DFT results

formula & theory & band gap by QSGW with the vertex [eV] & least direct gap by QSGW with the vertex [eV] & experimental value \\
\hline
rocksalt CsH & QSGW with the vertex & 4.58 & 4.58 & band gap = 4.4 eV (at zero pressure) \\